DFT results

compound; space group; system; method; density of states within about 0.2 eV of the Fermi energy [states/eV per atom]
(110) Ru surface; Fm-3m; 13.2 Å thick layer; PBE; 1.137